Simulation summary

Q: What does RPBE//rev-vdW-DF2 give for NH₃(ads) on Ru(0001) with an initial acetylacetonate coverage of 2.5 per nm² (1.59 nm² cell, acac: acetylacetonate) (remark: the same calculation in rev-vdW-DF2 missed its lab check on clean surfaces; the clean surface's cell may differ in width)?
A: The change in adsorbate binding energy from the clean surface (positive = weakened, negative = strengthened) is -0.17 eV.

Q: What does optB88-vdW//rev-vdW-DF2 give for HBr on N-precovered Mo(110) (8.0 N/nm²) (simulation cell of 1.12 nm² in the surface plane) (remark: the same calculation in rev-vdW-DF2 missed its lab check on clean surfaces; it binds differently on the clean surface)?
A: The change in adsorbate binding energy from the clean surface (positive = weakened, negative = strengthened) is 0.17 eV.